DFT results

Within HSE06 hybrid DFT, Mg on Al's site next to S on N's site in wurtzite AlN (P63mc) (charge +1, spin 1/2, about Cs symmetry, nucleus: Al with 4 N at 1.87 to 1.90 Å, 1.9 Å from the atom with the most spin, mean of 2 alike) (remark: the isotropic part lacks core polarization) is found to have an isotropic ²⁷Al hyperfine coupling a of -26.3 MHz and an axial ²⁷Al hyperfine coupling b (A∥ = a + 2b) of 0.74 MHz. The N–vacancy complex (N_O–V_O) in theta-alumina (charge 0, spin 1/2, on the O site with 3 Al at a mean 1.83 Å and the O site with 4 Al at a mean 1.93 Å, about Cs symmetry, nucleus: Al with 4 O at 1.87 to 1.95 Å and 1 N at 1.89 Å, 3.43 Å from the atom with the most spin, mean of 2 alike) was studied in HSE06 hybrid DFT (remark: this charge is never the stable one; the isotropic part lacks core polarization), where its isotropic ²⁷Al hyperfine coupling a equals 5.16 MHz and its axial ²⁷Al hyperfine coupling b (A∥ = a + 2b) equals 3.87 MHz.